{"compound": "SnGeTe2", "space_group": "No. 6", "method": "r2SCAN+rVV10", "ρ_calc [g/cm³]": 5.569, "mean nearest-neighbour (NN) spacing [Å]": 2.798, "average distance d_avg from Ge to the 3 nearest atoms [Å]": 2.762, "average distance d_avg from Sn to the 3 nearest atoms [Å]": 2.936}